With r2SCAN+rVV10, we obtain for the reaction Sb(CH3)3(g) → Sb(CH3)2* + CH3* (dissociative adsorption; Sb(CH3)2 goes to the P atom and CH3 to the Ga atom) at two bonded surface atoms (bare Ga and bare P) on clean GaP(110) (1.25 nm² cell) a TS bond length of the new Sb-P bond of 2.98 Å, a TS bond length of the new C-Ga bond of 2.09 Å and a TS bond length of the scissile Sb-C bond of 2.77 Å.